First-principles data

## V_O plus 2 N replacing 2 neighboring O, near the a-HfO2/a-In2O3 heterointerface, distance from interface 1 into the amorphous In2O3: 1.3 Å
DFT (r2SCAN) results
remark: one site in one model; shallow levels aren't counted; a nearby site is lower; a lower state of another sort isn't counted
stable charge state at the a-In2O3 VBM: 4 e
thermodynamically stable charge state for E_F at the a-In2O3 CBM: 2 e